DFT results

Q: What does r2SCAN+rVV10 give for a 2-atom Sb cluster on the bare, p(2×2)-reconstructed Si(100) surface with buckled dimers (lowest flat-lying form)?
A: The smallest Sb-Sb separation within the cluster is 2.88 Å, the closest contact with a surface Si atom is 2.62 Å, the net Bader charge of the cluster is 0.03 e, the ms of the cluster (Hirshfeld, net) is 0.0 Bohr magnetons and the cluster–substrate binding energy excluding the relaxation of the detached cluster (positive = bound) is 5.32 eV.